Calculated properties

crystal, space group, case, functional, remark, result
elementary step Ir(cyclo[CCH2CH2CHCHCH2CH2CH])(EtCp)(ads) → Ir(EtCp)(ads) + cyclo[CCH2CH2CHCHCH2CH2CH](ads) on Ir(100), -, -, harmonic transition-state theory on RPBE//rev-vdW-DF2, "an adsorbate's ring lies on the surface, and has nearly left its metal; the saddle has no imaginary mode on a rigid slab; the barrier may be too low, as DFT didn't follow the whole path", log10 of the forward rate constant in s⁻¹ (200 °C) 3.2; log10 of the forward rate constant in s⁻¹ (300 °C) 4.9; log10 of the forward rate constant in s⁻¹ (400 °C) 6.0
gaseous BEtCl, -, name: chloro(ethyl)boron, binary-encounter-Bethe (BEB) theory on G0W0 levels//ωB97X-D3(BJ), not checked against measurements, electron energy at the peak of the ionization cross section 70 eV
amorphous In-Ga oxide (In:Ga = 1:5), -, "In atom (neighbours O at 2.04, 2.09, 2.13, 2.13 and 2.39 Å; nearest metal Ga at 3.12 Å; 2.67 Å from the defect) at an O vacancy (charge +2; the missing O was bonded to 1 In and 2 Ga; nearest metals Ga at 2.5 Å, In at 2.7 Å, In at 3.4 Å, Ga at 3.6 Å and Ga at 3.7 Å)", r²SCAN, "such values missed their lab check, which had only other elements; a learned potential made the glass; includes a lasting rearrangement of the glass", quadrupole coupling C_Q of ¹¹⁵In -243 MHz; field-gradient asymmetry η 0.60
"(100)-oriented Si0.5Ge0.5 with every surface dimer passivated as Si–OH and Ge–H, on alternate sides of the dimer row", -, "etch step (*Ge)2(*GeH)Si(OH) + HF(g) + H2O(g) → (*Ge)(*GeH)SiF(OH) + *GeH + H2O(g) (HF breaking the Si-Ge back bond, with H2O as the proton's relay), central Si with r(Si–O) = 1.66 Å and r(Si–Ge) = 2.39, 2.39, 2.46 Å before reaction, scissile bond 2.39 Å, A_cell = 1.22 nm²", HSE06-D3(BJ)//r²SCAN+rVV10, "its k-points omit Γ, so the gap may be too wide; one random arrangement of the alloy", "computed gap of the thin slab with its surface states (before the step) 1.89 eV; highest occupied level of the slab (before the step, relative to vacuum) -4.99 eV; lowest unoccupied level of the slab (before the step, relative to vacuum) -3.10 eV; computed gap of the thin slab with its surface states (after the step, with any gaseous product gone) 2.00 eV; highest occupied level of the slab (after the step, with any gaseous product gone, relative to vacuum) -5.37 eV; lowest unoccupied level of the slab (after the step, with any gaseous product gone, relative to vacuum) -3.37 eV"
bilayer of α-In2Se3-type In2Te3 (fourfold side up) on α-In2Se3-type In2Te3 (fourfold side down) sliding from AbBcA BaCcB to AbBcA CbAaC stacking, -, "stacking listed bottom to top, anions in uppercase", DFT-LDA, "the same calculation in r2SCAN+rVV10 missed its lab check; a layer's own planes slip at some shifts, so it may keep its form only by symmetry", width of a shear domain wall (Frenkel-Kontorova model) 2.54 nm
reaction CH3* → CH2* + H* on Si-terminated CoSi2(111) precovered with 5.4 CH3 per nm², -, 1.12 nm² of surface per periodic cell, harmonic transition-state theory on rev-vdW-DF2, this method missed its lab check on clean surfaces' barriers; the surface itself rearranges; the layer rearranges into a lower form than its reference; counts from the reactant's rearranged layer, log10 of the forward rate constant in s⁻¹ (200 °C) 2.7; log10 of the forward rate constant in s⁻¹ (300 °C) 4.5; log10 of the forward rate constant in s⁻¹ (400 °C) 5.7
m-hafnium(IV) oxide, -, "tin–zirconium complex (Sn_Hf–Zr_Hf), charge state 0", r²SCAN, such values missed their lab check, "initial-state O 1s binding-energy shift from the perfect crystal (one atom 3.0 Å from the defect's centre, the higher in value of 2 sorts there) 0.01 eV; initial-state O 1s binding-energy shift from the perfect crystal (one atom 3.2 Å from the defect's centre) 0.08 eV; initial-state O 1s binding-energy shift from the perfect crystal (one atom 3.6 Å from the defect's centre) 0.22 eV; initial-state O 1s binding-energy shift from the perfect crystal (one atom 3.8 Å from the defect's centre) 0.02 eV; initial-state O 1s binding-energy shift from the perfect crystal (one atom 4.0 Å from the defect's centre) 0.13 eV; initial-state O 1s binding-energy shift from the perfect crystal (one atom 4.1 Å from the defect's centre) 0.01 eV"
amorphous Ga-Zn oxide (Ga:Zn = 2:1), -, "O atom (bonded to 2 Ga and 1 Zn; 2.12 Å from the defect) at interstitial H (charge +1; as a hydroxyl; nearest metals Zn at 2.4 Å, Ga at 2.4 Å, Ga at 2.5 Å, Zn at 2.6 Å and Ga at 2.7 Å)", LAK on r²SCAN geometries, such values missed their lab check; a learned potential made the glass, quadrupole coupling C_Q of ¹⁷O 4.37 MHz
a-Al2O3 (7.2 OH/nm²), -, "O atom (bonded to H and P; donating an H bond to O) of intact adsorbed BuPO3H2, θ = 0.45 nm⁻²", PBEsol ΔSCF on r²SCAN+rVV10 geometries, "not checked against measurements; one small patch, and a learned potential made the glass; the surface is metastable, as it has a lower form", core-level O 1s binding-energy shift (relative to O bonded to H and P in gaseous BuPO3H2) -1.50 eV
amorphous InGaZnO4 with a surface OH density of 6.9 nm⁻², -, "band of the O-H stretch of OH bonded to Ga (one mode per cell) at the reacting site before the step O-H* + O-ZnEt* → (O)2Zn* + C2H6 (earlier: ZnEt2 binds at O-H and loses Et as C2H6), cell covering 1.2 square nanometres", r²SCAN+rVV10, "one small patch, and a learned potential made the glass", mean length of the stretching bonds 0.962 Å; Cartesian force constant between the bond's two atoms (along the bond) 50.2 eV/Å²
Zr substituting for Si near the interface of orthorhombic-phase Hf0.5Zr0.5O2(100) on amorphous SiO2, -, "at a depth of 1.1 Å in amorphous SiO2 from interface 1, 4-fold coordinated by O", HSE, one site in one model; a metastable level; involves a charge at which the stack's own anions bond to each other; this method missed its lab check, transition level above valence band of orthorhombic Hf0.5Zr0.5O2 (+2/+1) 1.88 eV; transition level below conduction band of orthorhombic Hf0.5Zr0.5O2 (+2/+1) 3.69 eV; transition level above valence band of amorphous SiO2 (+2/+1) 2.42 eV; transition level below conduction band of amorphous SiO2 (+2/+1) 5.06 eV
amorphous In-Ga-Zn-O (In:Ga:Zn = 1:4:1), -, "O atom (bonded to 1 In and 2 Ga at 1.81 to 2.08 Å), non-defective cell, melt-quench realization 5", r²SCAN with semicore states, such values missed their lab check; a learned potential made the glass, quadrupole coupling C_Q of ¹⁷O 5.16 MHz
aluminium nitride (AlN), "P63mc, #186", "PKA on the Al sublattice, WZ, PKA coordinated by 4 N, 192 atoms, 0 K, [-0.73 1 -0.27 -0.28] recoil, 43° to a PKA→bonded neighbor vector, impact parameter b = 1.0 Å for N 3.5 Å downrange, single run, E_PKA = 88.7 eV", r²SCAN molecular dynamics, -, distance of the struck atom from its site (at 405.9 fs) 3.22 Å
single Zn atom on free-standing monolayer 1H-MoTe2 with a single Mo vacancy, -, -, RPBE on r²SCAN+rVV10 geometries, the same calculation in r2SCAN+rVV10 missed its lab check, "binding energy (at its deepest site, against the free atom, positive if bound) 1.23 eV; energy relative to the free atom (at the transition state for passing through) 0.10 eV; energy relative to an adatom on the pristine sheet (at its deepest site) -1.36 eV; energy relative to an adatom on the pristine sheet (at the transition state for passing through) -0.03 eV"
the reaction Zn(C2H5)* + H* → Zn* + C2H6* on Pt(111), -, -, RPBE//rev-vdW-DF2, this method puts whole depositions too far uphill, reaction energy (each species adsorbed separately) -0.04 eV
rutile TiO2, P42/mnm, "Mn on Ti's site, net spin 4 μB at charge -1 and 5 μB at charge -2", HSE06 + one-dimensional multiphonon theory, "the carrier changes its orbital on the way; depends on the cell's size; from an extrapolated curve; such values missed their lab check badly, and real capture can be far faster", direct multiphonon capture cross-section at 300 K (electron capture at charge -1) 1.4e-15 cm²; direct multiphonon capture cross-section at 150 K (electron capture at charge -1) 2e-15 cm²; direct multiphonon capture cross-section at 450 K (electron capture at charge -1) 1.1e-15 cm²; direct multiphonon capture coefficient at 300 K (electron capture at charge -1) 1.7e-08 cm³/s; activation energy of the capture cross-section near 300 K (electron capture at charge -1) -0.02 eV
α-cristobalite SiO2(101) with a single-silanol density of 4.9 nm⁻², -, "reaction O-BH2* + H2O → O-BH(OH)* + H2 (co-reactant's ligand exchange; following O-H* + BH3 → O-BH2* + H2; the grafted B is bonded to one O of the surface), calculated in a cell of 1.63 square nanometers", transition-state theory on r²SCAN+rVV10, this method missed its lab check on barriers, "log10 of the rate of crossing the barrier in s⁻¹ (from the gas at 1 Torr, per free site, 100 °C) 3.1; log10 of the rate of crossing the barrier in s⁻¹ (from the gas at 1 Torr, per free site, 200 °C) 2.4; log10 of the rate of crossing the barrier in s⁻¹ (from the gas at 1 Torr, per free site, 300 °C) 2.0; log10 of the rate of crossing the barrier in s⁻¹ (from the gas at 1 Torr, per free site, 400 °C) 1.7; log10 of the rate constant of crossing the barrier in s⁻¹ (from the adsorbed state, 100 °C) 3.9; log10 of the rate constant of crossing the barrier in s⁻¹ (from the adsorbed state, 200 °C) 5.6"
intermediate of the gas-phase ligand exchange WOF4 + Al(N(CH3)2)3 → WO(N(CH3)2)F3 + Al(N(CH3)2)2F, -, "on the singlet surface, new bonds made with the old ones still present", ωB97X-D3(BJ), -, W-F distance (bond that the reaction breaks) 2.20 Å; W-F Mayer bond order (bond that the reaction breaks) 0.31; Al-N distance (bond that the reaction breaks) 2.01 Å; Al-N Mayer bond order (bond that the reaction breaks) 0.54; W-N distance (bond that the reaction forms) 2.12 Å; W-N Mayer bond order (bond that the reaction forms) 0.75
Ti adatom at a close-packed Ni(100) step, -, -, r²SCAN+rVV10, -, energy at the step's foot relative to the terrace -0.441 eV
the reaction Al(CH3)2Cl* → Al(CH3)2* + Cl* on Al/Ni-terminated NiAl(110) precovered with 8.5 CO per nm², -, 0.94 nm² cell, RPBE//rev-vdW-DF2, "the saddle has no imaginary mode on a rigid slab; the reactant is unbound in this method, so this means little", activation barrier from the adsorbed reactant 0.28 eV
amorphous Ga2O3 (a-Ga2O3), -, "O vacancy holding one H (charge 0; as H on metal; the missing O was bonded to 3 Ga; nearest metals Ga at 1.6 Å, Ga at 1.8 Å, Ga at 2.3 Å, Ga at 3.3 Å and Ga at 3.7 Å)", HSE, not checked against measurements; a learned potential made the glass, energy relative to the mean of the two neighbouring charge states (positive if this form is never stable) 0.66 eV
reaction of H3O⁺(aq) with the SiO2 model cluster Si(OSiH3)F2-OSiH3 that hydrolyzes the Si–O bond, -, "with 1 more explicit water and 1 M etchant, adduct-forming associative path", LC-ωPBE-D3(BJ)/SMD//B3LYP-D4, "this method missed its lab check; with so few waters the separated reactants lie too high, so the etchant seems too reactive", "Gibbs energy of the fourth intermediate relative to the separated reactants (adduct, 25 °C) 88.0 kJ/mol; Gibbs energy of the fifth intermediate relative to the separated reactants (adduct, 25 °C) 87.1 kJ/mol; Gibbs energy of the fourth transition state relative to the separated reactants (Si-O breaks, 25 °C) 90.4 kJ/mol; Gibbs energy of the product complex relative to the separated reactants (25 °C) 61.6 kJ/mol"
dinickel silicide (Ni2Si), "Pnma, #62", "freestanding 0.81-nm-diameter nanowire oriented along the [100] direction, 24 atoms per unit cell, composition Ni16Si8", RPBE on rescaled r²SCAN geometries, partly reconstructed from the ideal cut, density of states at the Fermi level 0.549 states/(eV atom)
amorphous MgSiO3, -, "reaction Si-O + HBr → Si-Br + H-O of one molecule with one Si-O bond, at one 1.61 Å bond picked as typical, with the attacked Si bonded to 4 O, and the leaving O to 1 Si and 2 Mg at angles of 112° and 125° to the bond, in the product", r²SCAN+rVV10, a learned potential made the glass; other bonds change too; the molecule splits at another bond first, distance from the attacked Si to the leaving O 4.45 Å; distance from the attacked Si to the molecule's Br 2.20 Å; distance from the molecule's Br to the transferred H 6.09 Å; distance from the leaving O to the transferred H 0.97 Å
hexagonal La2O3, P-3m1, "F on O's site next to Si on La's site, charge 0, on the O site with 4 La at 2.37 to 2.45 Å, atom: O with 1 Si at 1.72 Å and 3 La at 2.51 to 2.75 Å, 1.7 Å from the defect", PBEsol ΔSCF on r²SCAN geometries, such values missed their lab check, core-level O 1s binding-energy shift (relative to the same site in the perfect crystal) 0.60 eV; core-level O 1s binding-energy shift (relative to the mean over O's sites in the perfect crystal) 0.73 eV
6-atom Mn nanocluster on a single-layer 1T-HfS2 nanosheet, -, "lowest total energy among the structures sampled, no cluster-surface reaction", rev-vdW-DF2, the same calculation in r2SCAN+rVV10 missed its lab check, binding energy per atom against isolated adatoms (positive if bound) -0.20 eV; energy to detach one atom as an isolated adatom -0.05 eV; binding energy per atom against free atoms (positive if bound) 2.47 eV; energy to split into adsorbed clusters of 4 and 2 atoms 0.86 eV; energy to split into adsorbed clusters of 3 and 3 atoms 0.15 eV
"bare tetragonal SrTiO3(001), TiO2-ended", -, "ordered monolayer of the carboxylic acid C19H38O2 (R-COOH → RCOO* + H*, R = octadecyl, H* on a surface anion), coverage 3.3 molecules nm⁻², 1 per surface cell", rev-vdW-DF2, -, number of gauche bonds in the tails 0 per cell; mean number of bonds to the surface 2 per molecule; mean bond length from the molecule's O to the surface's Ti 2.05 Å
gas-phase dissociative ionization e⁻ + MgCp(vinyl) → MgCp + C2H3⁺ + 2 e⁻, -, -, ωB97M-V//ωB97X-D3(BJ), not checked against measurements, thermochemical threshold energy at 0 K 11.65 eV
dissociation of adsorbed SiF2I2 into adsorbed SiFI2 and F on Mo/Si-terminated tetragonal MoSi2(110), -, -, r²SCAN+rVV10//rev-vdW-DF2, "the same calculation in rev-vdW-DF2 missed its lab check; the barrier may be too low, as DFT didn't follow the whole path", activation barrier from the adsorbed reactant 0.86 eV; energy of the transition state relative to the gas-phase reactant -1.24 eV
EtOH adsorbed on β-Si3N4(0001) with 6.0 Si-H and 6.0 NH per nm², -, "adsorbed as the whole molecule, 0.67 per square nanometre", HSE06-D3//r²SCAN+rVV10, not checked against measurements, adsorption energy (negative if bound) -0.54 eV
near-interface oxygen interstitial in a-SiO2/ML-MoS2, -, "0.1 Å into the monolayer MoS2 from interface 1, bonded to 1 S at charge 0, bonded to 1 S at charge -2, Fermi level at the VBM of monolayer MoS2, against O2 molecules", r²SCAN+rVV10, one site in one model; a charge may be bound only by the small cell; not checked against measurements, formation energy (charge -1) 1.15 eV
bare Al(111), -, "Hf atom (bonded to 4 N, and to 2 Al of the surface) of intact adsorbed Hf(NEtMe)4, coverage 0.69 per nm²", r²SCAN ΔSCF on r²SCAN+rVV10 geometries, not checked against measurements; less sure for a transition metal in a compound, "core-level Hf 4f7/2 binding-energy shift (relative to Hf bonded to 4 N in gaseous Hf(NEtMe)4, after adding the adsorbate-free surface's work function) -0.15 eV; initial-state part of the Hf 4f7/2 shift (relative to Hf bonded to 4 N in gaseous Hf(NEtMe)4, after adding the adsorbate-free surface's work function) 2.26 eV; final-state (screening) part of the Hf 4f7/2 shift (relative to Hf bonded to 4 N in gaseous Hf(NEtMe)4, after adding the adsorbate-free surface's work function) -2.41 eV"